Simulation summary

NaMo₃S₃(0001) surface (P6₃/m), 4.4 Å film by DFT-LDA (remark: doubtful: it includes the strain energy of another functional's geometry) → surface energy 1.25 J/m²
Li2Au5 (C2/m), (110) surface, 8.0 Å film by PW91 (remark: doubtful: it includes the strain energy of another functional's geometry) → surface energy 0.90 J/m²
epsilon-iron monosilicide(001) surface, 11.1 Å film by r²SCAN (remark: doubtful) → surface energy 2.69 J/m²
Ta₃CN₂(010) surface (Amm2), 4.6 Å film by GGA-PBE → surface energy 3.15 J/m²
In₃PAsSb(100) surface (Imm2), 8.9 Å film by GGA-PBE → surface energy 0.40 J/m²
In₂GaSb₂As(010) surface (Cm), 4.5 Å film by MACE-MPA-0+D3(BJ) (machine-learned potential) → surface energy 0.54 J/m²
tin dioxide(010) surface (Pbca), 9.7 Å film by PBE+D3 (remark: doubtful: it includes the strain energy of another functional's geometry) → surface energy 1.54 J/m²
rutile vanadium dioxide(001) surface (P4₂/mnm), 5.6 Å film by GGA-PBE (remark: doubtful: it includes the strain energy of another functional's geometry) → surface energy 0.95 J/m²